DFT results

With LAK, we obtain for In$_\text{Al}$ (site 2 of 3) in tetragonal Hf$_8$Al$_3$Ge (P422, #89) (1 in every 6 substituted) (remark: doubtful: it includes the strain energy of another functional's geometry) a substitution energy of 1.22 eV.
With DFT (PBEsol), we obtain for MgCd4Se5 (I-4m2) a lowest optical phonon frequency at Γ (imaginary shown as negative) of 31.29 1/cm.
Calculations on cubic Zr$_4$H$_7$O (P-43m, #215) with DFT (PBE) (remark: doubtful) yield a density of states N(E) averaged over approximately E$_F$ ± 0.4 eV of 0.295 states/eV per atom.
With r2SCAN meta-GGA, we obtain for rhombohedral cesium magnesium chloride (CsMgCl$_3$) (R-3m, #166) an average volume per atom of 27.5 Å^3/atom.
With DFT (PBE), we obtain for the (110) surface of zinc-blende aluminum phosphide (t$_{film}$ = 7.8 Å) an EA of 4.35 eV.
In experiments on GaN (P63mc), the ionisation energy is 7.5 eV (p-type; sum of electron affinity and band gap). With DFT (PBEsol), we obtain for the (10-10) surface of gallium nitride (GaN) (t$_{film}$ = 8.3 Å) an ionisation energy of 5.75 eV.
Calculations on the (110) surface of tetragonal Sc$_3$Ga$_2$N$_5$ (I4/mmm, #139) (t$_{film}$ = 4.4 Å) with DFT (PBE) yield an ionisation energy of 3.63 eV.
With rev-vdW-DF2, we obtain for a nanosheet of monoclinic ScVAs$_2$Br$_2$ (Pm, #6) (layer count 2) (remark: doubtful) an EA of 4.62 eV.
Calculations on tetragonal Ba$_3$Sr$_3$GaBiO$_2$ (P-4m2, #115) with DFT (PBE) yield an average volume per atom of 30.2 Å^3/atom.
With r2SCAN meta-GGA, we obtain for monoclinic SnSi$_2$O$_6$ (C2, #5) an average volume per atom of 14.0 Å^3/atom.
Calculations on trigonal ScHf$_2$Zr$_2$AlN$_2$ (P3m1, #156) with DFT (PBEsol) yield a density of states N(E) averaged over approximately E$_F$ ± 0.4 eV of 0.664 states/eV per atom and a ΔH$_{mix}$ relative to ScHf$_4$AlN$_2$ (P-6m2) and ScZr$_4$AlN$_2$ (P-6m2) of -1.373 meV atom⁻¹.
With r2SCAN meta-GGA, we obtain for neutral V$_\text{In}$ (site 3 of 4) in rhombohedral In$_4$PAs$_3$ (R3m, #160) (32-atom supercell, referenced to the pure elements) a formation energy E$_f$ of 4.40 eV.
With DFT (PBE), we obtain for tetragonal TaMoCo$_6$ (P4/mmm, #123) an a-axis lattice constant of 3.611 Å and a c of 7.218 Å.
Calculations on the (10-10) surface of hexagonal manganese bismuth (MnBi) (P6$_3$/mmc, #194) (t$_{film}$ = 14.6 Å) with DFT (PBEsol) yield a density of states N(E) averaged over approximately E$_F$ ± 0.2 eV of 0.492 states/eV per atom, a spin polarisation of the electronic states near the Fermi level of -2.72 % and a largest atomic spin magnetic moment of 3.524 μ_B.
With DFT (PBE), we obtain for GeSi2N4 (P21/m) (remark: doubtful: it includes the strain energy of another functional's geometry) an enthalpy of formation of -0.65 eV/atom.
With DFT (PBEsol), we obtain for CrC (Fm-3m) a density of states N(E) averaged over approximately E$_F$ ± 0.4 eV of 0.882 states/eV per atom, a spin polarisation of the electronic states near the Fermi level of 42.14 % and a largest atomic spin magnetic moment of 1.372 μ_B.
With PBE+D3(BJ), we obtain for the (001) surface of tetragonal Rb$_5$H$_4$Cl (I4/mmm, #139) (t$_{film}$ = 6.2 Å) (remark: doubtful: it includes the strain energy of another functional's geometry) a surface energy of 0.16 J m-2.
With DFT (PBE), we obtain for the (010) surface of monoclinic Li$_3$Zn$_2$SbO$_6$ (C2/m, #12) (t$_{film}$ = 9.2 Å) a surface energy of 0.88 J m-2.
Calculations on the (110) surface of tetragonal silicon disulfide (t$_{film}$ = 13.3 Å) with MS2 yield an ionisation energy of 6.97 eV.
Calculations on a nanosheet of monoclinic InTaS$_2$Se$_2$ (Pm, #6) (1 ML) with r2SCAN meta-GGA (remark: doubtful) yield an EA of 5.40 eV.
With DFT (PBEsol), we obtain for monoclinic In$_2$Al$_8$P$_5$As$_5$ (Cm, #8) an enthalpy of formation of -0.43 eV/atom.
With DFT (PBE), we obtain for neutral V$_\text{N}$ in WC-type niobium nitride (cell size N$_{atoms}$ = 36) a density of states N(E) averaged over approximately E$_F$ ± 0.4 eV of 0.235 states/eV per atom.
With DFT (PBEsol), we obtain for tetragonal Ti$_2$Mo$_2$CN (I-4m2, #119) an average volume per atom of 12.4 Å^3/atom.
Experimentally, ZrO2 (phase not stated) has an electron affinity of 2.07 eV. With r2SCAN meta-GGA, we obtain for the (100) surface of tetragonal zirconium dioxide (t$_{film}$ = 10.8 Å) an EA of 2.05 eV.